DFT results

ZnIn8, slab cut parallel to the (100) plane, slab thickness ca. 10 Å, Miller indices {110} referred to the underlying cubic lattice / mTASK / calculated energy band gap 0.00 eV
InGaAl2P4 in P2221, orthorhombic, Zn substituting for Ga, substitution level 1/4 / r2SCAN0 (remark: doubtful) / net magnetic moment of the simulation cell (spin only) 1 μ_B
V3Ru5 in Pbam, orthorhombic, Mo substituting for vanadium (8-fold site), substitution level 1/12 / PBEsol / substitutional energy 1.18 eV
LaSnSbO6 in P312, trigonal / PBEsol / second-order elastic constant C33 155.9 GPa / second-order elastic constant C44 59.31 GPa / Poisson's ratio (Hill) 0.322 / polycrystalline longitudinal elastic wave velocity v_l 5.845 km/s / polycrystalline transverse sound velocity 2.995 km/s / θ_D from elastic constants 412.1 K
Hf5Sb3 in Fmmm, orthorhombic, neutral missing Hf atom (4-fold site), 32-site supercell, μ_Hf at the Hf-rich limit / PET-OMAD-S (machine-learned potential) / formation energy 1.11 eV
Ni3V2O8 in Cmce, orthorhombic, Pt substituting for Ni (site 2 of 2), substitution level 1/6 / vdW-DF-cx (remark: doubtful: it includes the strain energy of another functional's geometry) / substitutional energy 2.71 eV
HfIrGa5 in P4/mmm, tetragonal / HSE06 / DOS within ~0.4 eV of E_F 0.283 states/eV per atom
Sr2Al2O5 in Ima2, orthorhombic / PBEsol / average electron effective mass 0.43 m0